Calculated properties

Task: estimate the DFT (LDA) result for a film, in (0001) orientation, of Ag (silver) (around 14 angstroms thick, outermost silver swapped out for nickel).
Answer: calculated Eg 0.00 eV

Q: What does DFT-PBE give for a 2D slab of Sn3ZnO4 (remark: doubtful)?
A: The ionization potential (IP) is 4.92 eV.